Calculated properties

Calculations on NaSiGe5 [Cmc2_1, orthorhombic] with r²SCAN (remark: doubtful: the cell and its end members may not have kept one structure) yield a NaSi6–NaGe6 mixing energy (Cmcm endmembers as reference) of 12.64 meV/atom.